DFT results

Q: What does r²SCAN give for Hf<sub>2</sub>MnIr (space group P4/mmm, no. 123)?
A: The λ at the reflectance dip is 640 nm and the R at the reflectance dip is 48 %.